r2SCAN meta-GGA run on a-InGaZnO₄ (low density, 4.75 g/cc), In atom (bonded to 5 O at 2.10 to 2.15 Å), defect-free, quenched sample 2 (remark: such values missed their lab check, which had only other elements; a learned potential made the glass) finished: ¹¹⁵In quadrupolar coupling constant C_Q = 160 MHz, electric-field-gradient (EFG) asymmetry η = 0.62
optB88-vdW on rev-vdW-DF2 geometries run on bare m-HfO₂(001) surface, ordered monolayer of the phosphonic acid C6H7O3P (R-PO(OH)2 → RPO3H* + H*, R = phenyl, H* on a surface anion), 2.53 molecules per nm², 2 per cell (remark: not checked against measurements; protons moved, so the layer isn't quite the equation's product; includes a rearrangement of the surface) finished: energy of reaction per attached molecule starting from the unfunctionalised substrate and the gas (negative if downhill) = -4.23 eV
r²SCAN-D4//ωB97X-D3(BJ) run on gas-phase dissociation SnMe3(CH2tBu) → SnMe3 + CH2tBu (remark: not checked against measurements) finished: BDE(0 K) = 2.57 eV
DFT (PBEsol) run on interstitial O in a heterostructure of monoclinic HfO₂(010) between TiN(001) electrodes carrying 7.5 extra O per square nanometre, in the electrode's outer plane at interface 1, 9.4×10¹³ per cm² (remark: one site in one model; the defect moves or rebonds away from this site) finished: oxygen Bader charge = -1.23 e
HISS run on α-quartz silicon dioxide in No. 154, point defect Nb_Si, net spin 1 μB at charge 0 and 2 μB at charge -1 (remark: such values missed their lab check) finished: E_rel (q = 0, from the q = -1 geometry) = 1.38 eV, S (q = 0, from the q = -1 geometry) = 34, accepting-mode phonon energy ħΩ for charge state 0, along the 0/-1 configuration coordinate = 33 meV, E_rel (q = -1, from the q = 0 geometry) = 1.33 eV, S (q = -1, from the q = 0 geometry) = 32, accepting-mode phonon energy ħΩ for charge state -1, along the 0/-1 configuration coordinate = 34 meV
scalar-relativistic r²SCAN run on isolated neutral Ir–Pb diatomic system, lowest electronic state found, the interaction energy over the bare nuclei's repulsion (remark: not checked against measurements; lacks spin-orbit coupling, which matters here) finished: screening function at an interatomic distance of 1.2 Å = 0.00204, screening function at an interatomic distance of 1.3 Å = 0.00143, screening function at an interatomic distance of 1.4 Å = 0.000996, screening function at an interatomic distance of 1.5 Å = 0.000671, screening function at an interatomic distance of 1.6 Å = 0.000440, screening function at an interatomic distance of 1.8 Å = 0.000160
vdW-DF2 run on adsorbed BCl₃ on bare Ti(0001), coverage 0.84 per nm², intact (remark: at best metastable, as a reacted form is lower in r2SCAN+rVV10) finished: shortest bond from adsorbate Cl to surface Ti = 2.55 Å
r²SCAN+rVV10 run on Si(100)-(2×1) with H-Si-Si-H surface dimers (one H per dimer atom), inhibitor layer of 3-hexyne (bound by hexyne + H* → C6H11*), 1.18 nm² cell, 0.8 molecules per nm² (remark: this layer may not form) finished: average carbon–silicon distance for the bonds that attach the adsorbate to the surface = 1.87 Å, mean Q_Bader of a molecule's largest adsorbed fragment = -0.70 e, supercell dipole moment change from the uninhibited surface, positive when the positive end points to the vacuum = 0.24 e Å
RPBE//rev-vdW-DF2 run on SiF₂ on Mo(110) (remark: the same calculation in rev-vdW-DF2 missed its lab check on binding energies) finished: ΔG of adsorption at 200 °C and a pressure of 10 Pa, harmonic adsorbate model = -0.66 eV, ΔG of adsorption at 300 °C and a pressure of 10 Pa, harmonic adsorbate model = -0.42 eV, ΔG of adsorption at 400 °C and a pressure of 10 Pa, harmonic adsorbate model = -0.17 eV
PBEsol on r²SCAN+rVV10 geometries run on substrate-free ultrathin film of anatase-type TiO₂ (parent space group I41/amd, (001) orientation, 6 cation layers), 2×2 cell, with 3 NH3 taken up on each face per 57 Å² cell (remark: not checked against measurements; these methods wrongly put other TiO2 phases below rutile) finished: relative energy (bulk P42/mnm rutile plus free NH₃ at 0 K taken as zero) = 47.9 meV per cation, bulk energy difference ΔE (parent crystal minus P42/mnm rutile) = -63.4 meV per cation
r2SCAN meta-GGA run on amorphous In-Ga-Zn-O (In:Ga:Zn = 1:3:6), 10 non-hydroxyl O atoms (those within 4 Å of the defect) at interstitial H (charge -1; as a hydroxyl; nearest metals Zn at 2.5 Å, Zn at 2.6 Å, In at 2.7 Å, Ga at 3.0 Å and Zn at 3.0 Å) (remark: not checked against measurements; a learned potential made the glass; it may ionize in a larger cell; metals trap two of the electrons, and in HSE06 such forms are almost never as stable as charge +1; includes a lasting rearrangement of the glass; without the cell's charged background, about 0.2 eV higher per unit of positive charge) finished: average initial-state O 1s core-level binding energy shift relative to the same atoms in the defect-free structure = -0.16 eV
B2GP-PLYP-D3(BJ)//ωB97X-D3(BJ) run on the gas-phase ion-pair formation e⁻ + CoCp(C2H4) → CoCp⁻ + C2H4⁺ + e⁻ (remark: not checked against measurements; spin-contaminated; a structure keeps a stray imaginary mode) finished: thermochemical onset at 0 K = 10.84 eV
ωB97M-V//ωB97X-D3(BJ) run on gas-phase dissociation SnHEt2 → SnEt2 + H (remark: not checked against measurements) finished: BDE(0 K) = 2.00 eV
optB88-vdW//r²SCAN+rVV10 run on a-Si₃N₄ with 4.3 NH₂/nm² and 4.3 NH/nm², reaction N-H* + Ru(EtCp)2 → N-Ru(EtCp)* + EtCpH (Ru(EtCp)2 = bis(ethylcyclopentadienyl)ruthenium), 1.16 nm² cell (remark: r2SCAN+rVV10 missed its lab check on barriers; a higher saddle may lie on the way; a lower path may exist; its edge-sharing tetrahedra may be unusually reactive; one patch of a glass that a learned potential made; the slab has a lower form) finished: TS energy relative to separated reactants = 1.29 eV
PBEsol + non-self-consistent spin-orbit coupling on rescaled r²SCAN geometries run on RuAl in Pm-3m, free-standing 1.47 nm diameter [100] nanowire, 38 atoms per repeat, as Al19Ru19, 300 K, current along the wire (remark: not checked against measurements; functionals differ widely on its moments; the k-mesh may miscount a channel) finished: ballistic Landauer conductance at μ − E_F = -0.2 eV = 23.6 G₀, ballistic Landauer conductance at μ − E_F = -0.1 eV = 24.2 G₀, ballistic Landauer conductance at μ − E_F = +0.1 eV = 20.0 G₀, ballistic Landauer conductance at μ − E_F = +0.2 eV = 20.6 G₀
r²SCAN + T-matrix and Boltzmann transport run on zinc-blende Ge₀.₅Si₀.₅, point defect Fe_Ge, ordered model, neutral, 1e20 defects/cm³ (remark: this method missed its lab check; the real, disordered material conducts heat much less well) finished: k_L (T = 200 K) = 119 W/(m K), k_L (T = 400 K) = 67.0 W/(m K), k_L (T = 600 K) = 47.2 W/(m K)
r2SCAN meta-GGA run on Si on Zn's site with added H near the interface of amorphous HfO2 on amorphous InGaZn4O7, 2.3 Å into the amorphous InGaZn4O7 from interface 1 (remark: one site in one model; not checked against measurements) finished: energy required to remove the H atom to a free atom, with the Fermi level at the VBM of amorphous InGaZn₄O₇ = 4.04 eV, E_bind of H (isolated-atom reference, positive = stable against loss of the atom), E_F at mid-gap of amorphous InGaZn₄O₇ = 3.38 eV, binding energy E_b referenced to an isolated H atom, positive for a bound state, for the Fermi level at the conduction band minimum of amorphous InGaZn₄O₇ = 2.72 eV
LAK on r²SCAN geometries run on amorphous In-Ga-Zn oxide (In:Ga:Zn = 5:1:6), Zn atom (neighbours O at 1.97, 1.98 and 2.00 Å; H at 1.66 Å; nearest metal Zn at 2.99 Å; 1.66 Å from the defect) at interstitial H (charge -1; as H on metal; nearest metals Zn at 1.7 Å, Zn at 1.7 Å, Ga at 2.8 Å, Zn at 3.0 Å and In at 3.1 Å) (remark: such values missed their lab check; a learned potential made the glass; usually not the lowest form at this charge) finished: zinc-67 quadrupolar coupling C_Q = 19.0 MHz, electric-field-gradient (EFG) asymmetry η = 0.61
r2SCAN meta-GGA run on amorphous In-Ga-Zn-O (In:Ga:Zn = 2:3:1), O atom (bonded to 1 In, 1 Ga and 1 Zn; 2.76 Å from the defect) at an O vacancy holding two H (charge 0; as two H on metals; the missing O was bonded to 1 In and 2 Ga; nearest metals Ga at 1.8 Å, In at 2.1 Å, Ga at 2.5 Å, Zn at 3.3 Å and Ga at 3.4 Å) (remark: such values missed their lab check; a learned potential made the glass) finished: C_Q (e²qQ/h) of ¹⁷O = 5.82 MHz, electric-field-gradient (EFG) asymmetry η = 0.42
PBE0-D3(BJ)//ωB97X-D3(BJ) run on gaseous Zr(OEt)2, name: diethoxozirconium (remark: not checked against measurements; a ground state's spin is unsure) finished: IE_v = 5.76 eV, IE_ad = 5.56 eV, VEA = 0.28 eV, EA_adiab = 0.55 eV
LAK run on B33 HfPt in No. 63, r2SCAN structure, axes a < c < b (remark: the lattice has imaginary phonons at 295 K in one or more functionals) finished: average Fermi velocity = 5.72 ×10⁵ m/s
transition-state theory on rev-vdW-DF2//r²SCAN+rVV10 (no better than guessing on published processes) run on bare Mo(110) versus amorphous Si₃N₄ with surface densities of 4.3 nm⁻² NH₂ and 4.3 nm⁻² NH, initial uptake of MoCl5 after the inhibitor butyl(dimethylamino)dimethylsilane (100 Pa; a layer with a one-molecule gap in each cell wherever it stays), precursor at 10 Pa (remark: this method missed its lab check on sticking probabilities; first steps on ideal surfaces, not a film's selectivity; one patch of a glass that a learned potential made; the limits are for a further step that takes 1 s or no time; the slab has a lower form; this approach missed its lab check on selectivity; uptake on Mo(110) is rough; uptake on Si3N4 may be too high) finished: lower bound on log10(r_uptake on Mo(110) / r_uptake on Si₃N₄) at 550 °C = 0.4, upper bound on log10 of the uptake-rate ratio, Mo(110) to Si₃N₄, at 550 °C = 1.4
scalar-relativistic r²SCAN run on isolated neutral Sn–Ir diatomic system, lowest electronic state found, classical scattering by the repulsive part of the potential, by centre-of-mass energy (remark: not checked against measurements) finished: momentum-transfer cross section at 100 eV = 5.59 Å², momentum-transfer cross section at 300 eV = 3.70 Å², momentum-transfer cross section at 1000 eV = 2.14 Å², momentum-transfer cross section at 3000 eV = 1.21 Å²
HISS run on Ge dangling bond back-bonded to three Ge atoms near the nitrided GeO₂/Ge(001) interface, 0.9 Å into the Ge from interface 1 (remark: one site in one model; shallow levels aren't counted) finished: stable charge state at the Ge VBM = 0.00 e, q(E_F = E_C), Ge = -1 e